Compound	Space group	Case	Functional	Remark	Result
(11-20)-oriented InAlPAs surface	R3m	6.2 Å thick	PBEsol	doubtful: it includes the strain energy of another functional's geometry	specific surface energy 0.72 J/m²
(001)-oriented K2NiF4-type Sr2VO4 surface	-	12.8 Å thick	SevenNet-0 (machine-learned potential)	-	specific surface energy 0.60 J/m²
K4ZnPAs	R3m	-	PBEsol	doubtful	orientationally averaged electronic relative permittivity ε_r,∞ 4.916; long-wavelength refractive index n_∞ averaged over polarisation directions 2.217
MoReS2Te2	Imm2	-	rev-vdW-DF2	doubtful: it includes the strain energy of another functional's geometry	ΔE_f -0.56 eV atom⁻¹